First-principles data

Q: What does DFT (PBEsol) give for CsRb₃I₈ (space group Cm, #8)?
A: The energy of formation is -1.23 eV per atom.

Q: What does hybrid DFT (HSE06) give for Ga3Al2NSb4 (space group R3m)?
A: The energy of formation is 0.03 eV per atom.

Task: estimate the r²SCAN+SOC result for Mo2Ir (space group I4/mmm).
Answer: energy of formation -0.12 eV per atom

Q: What does DFT (PBEsol) give for SrAl₂SnO₆ (space group R3, #146)?
A: The energy of formation is -2.61 eV per atom.